Computed values

Gd on Mg's site in MgO in Fm-3m (charge +1) was studied in GGA-PBEsol, where its diagonal element of the isotropic on-site force-constant matrix of Gd equals 23.0 eV/Å². Within B3LYP-D4/C-PCM, Si–Ge bond cleavage in SiH(GeH3)(OH)-GeH3 (a cluster model of SiGe) by OH⁻ in aqueous solution (3 further explicit waters, etchant at 1 mol/L, associative path) (remark: this method missed its lab check; ωB97M-V's barriers for Ge and SiGe are far above those from measured etch rates) is found to have a Gibbs free energy increase at 25 °C between the two points that define the ωB97M-V barrier of 64.4 kJ/mol. Within GGA-PBEsol, a single Cu adatom on two layers of pseudomorphic Pt on Ru(0001) (remark: not checked against measurements; the added element's arrangement is assumed) is found to have a minimum activation energy for surface diffusion by hopping of 0.162 eV. Within GGA-PBEsol, substitutional Ru on the Mo site at the 1/2⟨111⟩ 71° mixed dislocation in Mo in #229 (Burgers vector 1/2⟨111⟩, line along ⟨111⟩, glide plane (110), one defect per 8.1 Å of line) is found to have a Ru nearest-neighbour distance in bulk of 2.72 angstrom and a Löwdin charge of Ru in the bulk of 0.14 e. An O atom (bonded to 2 In, 1 Ga and 1 Zn; to 2 In and 2 Zn without the defect; 2.02 Å from the defect) at an O vacancy holding one H (charge +1; as H on metal; the missing O was bonded to 2 In and 1 Ga; nearest metals In at 2.0 Å, Ga at 2.0 Å, In at 2.1 Å, Ga at 3.0 Å and In at 3.5 Å) in low-density amorphous structure of InGaZnO4 at 5.24 grams per cubic centimetre was studied in r²SCAN (remark: not checked against measurements; a learned potential made the glass; without the cell's charged background, about 0.2 eV higher per unit of positive charge; with the core hole its sign may differ), where its O 1s binding energy shift without final-state effects, relative to the O average in the defect-free film equals 0.32 eV and its O 1s binding energy shift in the initial-state approximation, relative to the same atom without the defect equals 0.56 eV. Within HSE, an oxygen–hafnium divacancy in zircon-type HfSiO4 (in its lowest form at each charge) (remark: the supercell may bias an open shell's anisotropy; not checked against measurements) is found to have a variation in defect formation energy with Fermi level at the top of the valence band, charge state -3, isotropic volume change of -1.5% of 170 meV, a variation in defect formation energy with Fermi level at the top of the valence band, charge state -3, isotropic volume change of +1.5% of -219 meV, a change in defect formation energy at -2% biaxial strain in the (001) plane for charge state -3, with the Fermi level at the VBM of 53 meV, a change in defect formation energy at +2% biaxial strain in the (001) plane for charge state -3, with the Fermi level at the VBM of -352 meV, a strain-induced shift in formation energy for the lowest-energy defect orientation, uniaxial stress along [100], -1% strain, q = -3, EF = E_VBM of 16 meV and a strain-induced shift in formation energy for the lowest-energy defect orientation, uniaxial stress along [100], +1% strain, q = -3, EF = E_VBM of -83 meV. Within r²SCAN, a Zn atom occupying a La lattice site in hexagonal La2O3 in #164 (net spin 3 μB at charge +2 and 2 μB at charge +1) (remark: the same atoms are lower as another defect; the spin is unsure; one charge would lose its carrier to a band; one vibration describes it poorly; the host also self-traps holes; from an extrapolated curve; such barriers missed their lab check, and real ones can be far lower) is found to have a classical hole capture barrier at charge +1 from the configuration coordinate diagram of 0.21 eV and a nonradiative hole capture barrier in the Marcus approximation, charge state +1 before capture of 0.19 eV. Within r²SCAN with half a core hole, an O atom (of a hydroxyl; neighbours Zn at 2.02 Å (which has 4 O), In at 2.21 Å (6 O), Zn at 2.27 Å (5 O); H at 0.990 Å; 0.99 Å from the defect) at interstitial H (charge +1; as a hydroxyl; nearest metals Zn at 2.4 Å, In at 2.5 Å, Zn at 2.6 Å, In at 2.6 Å and In at 2.7 Å) in amorphous In-Zn oxide (In:Zn = 1:1) (1 eV broadening, energy scale calibrated to ZnO's measured peak) (remark: such values missed their lab check; a learned potential made the glass) is found to have a photon energy at which the O K-edge absorption cross section first reaches 0.25 Mb of 533.11 eV, an absorption-weighted mean photon energy ⟨E⟩ at the O K edge from 528 to 548 eV of 539.89 eV, an O K-edge XANES peak energy (peak 1 of 3) of 535.2 eV, an O K-edge absorption peak energy (2nd of 3 peaks) of 538.6 eV and an energy of the 3rd of 3 peaks in the O K-edge XAS spectrum of 540.8 eV. MoH2 adsorbed on the Si-terminated (10-11) surface of hexagonal MoSi2 was studied in optB88-vdW//rev-vdW-DF2 (remark: the same calculation in rev-vdW-DF2 missed its lab check; the surface itself rearranges; an adsorbed atom has sunk below the surface), where its formation energy from bulk Mo and gaseous H2 equals 0.43 eV. Within ωB97M-V//ωB97X-D3(BJ), the gas-phase DEA reaction ReOF4 + e⁻ → ReF4 + O⁻ (remark: not checked against measurements) is found to have a thermodynamic threshold (T = 0 K) of 4.58 eV. the Σ3 (111)[1-10] symmetric tilt grain boundary in bcc Nb was studied in r²SCAN (remark: a lower structure of the clean boundary exists), where its closest Nb-Nb approach equals 2.49 angstrom. Interstitial H in hexagonal GeO2 (charge 0, spin 1/2, about C1 symmetry, nucleus: O with 2 Ge at 1.74 to 1.76 Å, 3.17 Å from the atom with the most spin) was studied in DD-PBE0 on HSE06 geometries (remark: this charge is never the stable one), where its isotropic hyperfine parameter a for ¹⁷O equals -19.4 MHz, its anisotropic part b of the ¹⁷O hyperfine interaction (A∥ = a_iso + 2b) equals -1.14 MHz, its quadrupolar coupling constant χ of oxygen-17 equals -7.77 MHz and its site spin magnetisation (Voronoi-cell integration) equals 0.023 electrons.